Computed values

| Crystal | Space group | System | Method | Result | experimental value |
|---|---|---|---|---|---|
| scheelite-type ZrGeO4 | - | - | GGA-PBEsol | minimum optical phonon frequency ω_min at the Γ point (imaginary modes negative) 159.3 cm⁻¹; orientation-averaged phonon thermal conductivity at 300 K 11.40 W m-1 K-1; phonon thermal conductivity perpendicular to the c-axis at 300 K 12.93 W m-1 K-1; κph ∥ c at 300 K 8.343 W m-1 K-1; mean phonon thermal conductivity κph at 300 K, excluding phonon-isotope scattering 11.62 W m-1 K-1 | - |
| IrRuPt2O8 | Immm | - | r²SCAN | E_form -0.84 eV/atom | - |
| magnesium yttrium telluride (MgY2Te4) | R-3m | keeping the MgBi2Te4 lattice | rVV10 | calculated Eg^dir 1.815 eV | - |
| C15 NbCo2 | Fd-3m | - | r²SCAN | lattice constant a 6.674 Å; mass per unit volume 9.418 g/cm3; mean nearest-neighbour (NN) spacing 2.495 Å; d_min(Nb–first shell) 2.767 Å; largest Nb–ligand distance in the first coordination shell 2.890 Å | a = 6.777 Å (MgCu2 type) |